Simulation summary

An O atom (bonded to 1 In, 1 Ga and 2 Zn; 3.74 Å from the defect) at an O vacancy (charge +2; the missing O was bonded to 2 In and 2 Zn; nearest metals In at 2.4 Å, Zn at 2.4 Å, Zn at 2.5 Å, In at 2.7 Å and Ga at 3.4 Å) in low-density a-InGaZnO₄ (ρ = 5.24 g/cm³) was studied in LAK on r2SCAN geometries (remark: such values missed their lab check; a learned potential made the glass), where its ¹⁷O QCC (C_Q) equals 3.02 MHz.